hydroxylated α-Al$_{2}$O$_{3}$(0001) slab carrying 15.3 bridging OH groups per square nanometer of surface, Cl atom (in Cl2Si; bonded to Si; accepting an H bond from O; Cl-Si 2.23 Å) of the adsorbed product of the step O-H* + O-SiCl3* → (O)2SiCl2* + HCl (earlier: SiCl4 binds at O-H and loses Cl as HCl), adsorbed at a surface density of 0.73 × 10¹⁴ per cm² | r²SCAN+rVV10 (remark: the product may have lower forms) | H···A distance as acceptor A in O–H···A 2.02 Å | perpendicular height above the outermost heavy atom of the adsorbate-free substrate 2.4 Å